Calculated properties

As dangling bond (backed by one Al, one Ga and one In) with added Br near the interface of Al$_2$O$_3$ on As-terminated In$_{0.5}$Ga$_{0.5}$As(001), site in In$_{0.5}$Ga$_{0.5}$As, distance to interface 2 = 0.8 Å, lower (001) face with As termination, next to Al$_2$O$_3$
functional: TASK
remark: one site in one model; a lower structure may be missing; the passivant doesn't stay bonded at the defect; includes a wider rearrangement of the stack; the defect moves or rebonds away from this site; the same calculation in HSE06 missed its lab check
energy of the -1/-2 transition level relative to the valence-band edge of In$_{0.5}$Ga$_{0.5}$As: 0.31 eV